Calculated properties

1. tetragonal ZrO$_2$, pressure: 6 GPa: DFT (PBE) volume change -3.358 %
2. CoPtSi$_2$ in No. 4: DFT-LDA N(E) within ~0.2 eV of E$_F$ 0.405 states/eV per atom
3. GeHfO$_4$ in No. 113: GW (G0W0 from PBE) calculated bandgap energy 4.3 eV
4. galena (PbS) in No. 225, +1.5% equibiaxial strain in (001): DFT (PBE) theoretical density 7.172 g/cc, average nearest-neighbor distance 2.988 Å, smallest first-neighbour distance of sulfur 2.988 Å, longest center-to-vertex distance in the S coordination polyhedron 3.045 Å, relative change in the (001) interplanar spacing -0.390 % [measured: unstrained PbS (cubic, Fm-3m): density 7.5 g/cm³]
5. wurtzite ZnO in P63mc, +1.6% uniaxial strain along [1-100]: DFT (PBE) a-axis lattice constant 3.313 Å, c-axis lattice parameter 5.271 Å, theoretical density 5.456 g/cc, average nearest-neighbor distance 2.002 Å, smallest first-neighbour distance of zinc 2.002 Å, longest center-to-vertex distance in the Zn coordination polyhedron 2.009 Å [measured: unstrained ZnO (P63mc): a = 3.24, c = 5.18 Å (298 K); unstrained ZnO (zincite, P63mc): density 5.606 g/cm³]
6. Ag$_2$PbSnTe$_4$ in No. 82, +1.6% equibiaxial strain in (001): DFT (PBE) average volume per atom 39 Å3/atom
7. CuGaSSe in No. 25: PET-MAD-S 1.6 (machine-learned potential) lowest Γ-point phonon frequency excluding acoustic modes (imaginary reported as negative) 74.00 cm-1
8. NbMo$_3$C$_2$N$_2$ in No. 156, +0.8% axial strain in the [11-20] direction: DFT (PBEsol) calculated bandgap energy 0.0 eV
9. HfVO$_4$ in No. 113: SevenNet-l3i5 (machine-learned potential) K$_0$ 208 GPa
10. Hf2ZrNbO8 in Pmm2: SevenNet-l3i5 (machine-learned potential) average volume per atom 11 Å3/atom
11. ordered Mg$_{0.5}$Cd$_{0.25}$Zn$_{0.25}$O in No. 123, -1% equibiaxial strain in (100): PW91 calculated bandgap energy 0.2 eV
12. ordered In$_{0.5}$Ga$_{0.5}$S$_{0.5}$Se$_{0.5}$ in No. 187, +1.5% biaxial strain in (0001), no Poisson relaxation: HSE06@PBE calculated direct band gap 1.026 eV